## rhombohedral Sc$_2$AlCrO$_6$ (No. 146)
r²SCAN+U results
electron density of states mass: 29 m_e
effective density of conduction states at 300 K: 3.9e+21 per cm³
distance to the next conduction band of its spin: 0.00 eV
hole mass: 9.3 m_e
hole density of states mass: 14 m_e
effective density of valence states at 300 K: 1.3e+21 per cm³

## tetragonal Mn$_4$Ni$_2$GeSi (No. 115)
r2SCAN results
electrons per atom (filled shells, Ge 4p): 3.5
band centre from the Fermi level (filled shells, Ge 4p): -4.37 eV
electrons per atom (filled shells, Si 3p): 3.4
band centre from the Fermi level (filled shells, Si 3p): -4.56 eV

## tetragonal MgCdZn$_2$S$_4$ (No. 121)
r2SCAN results
distance to the next valence band: 0.00 eV

## monoclinic Ti$_4$Mo$_2$Al$_3$ (No. 12)
r2SCAN results
permittivity at 633 nm (ε1): 0.17
permittivity at 633 nm (ε2): 27